Computed values

PBE+D3(BJ) predicts that Mo2Se3Te (P3m1) (-1.2% biaxial strain in the (0001) plane) has a lowest ω_opt(Γ) (< 0 if imaginary) of 31.24 1/cm. MACE-MPA-0 (machine-learned potential) gives Ca1 O6 Sn2 Sr1 (Imm2) a volume of 13.4 Å^3/atom.